Simulation summary

adsorbate-free Pt (111) facet, surface Pt atom (bonded to 9 Pt, and to Hf of the adsorbate; level with the adsorbate-free surface's top heavy atom; one of 3 alike) beside the adsorbed product of the step HfCl4 → HfCl3* + Cl*, areal coverage of 0.94 per square nanometer | r2SCAN+rVV10 (remark: the program warned about the relaxation's electronic state; the product may have lower forms) | smallest bond length d(Pt–Pt) 2.72 angstrom | max. Pt-Pt bond distance 2.84 angstrom | Pt–Hf bond length to the adsorbate 2.76 angstrom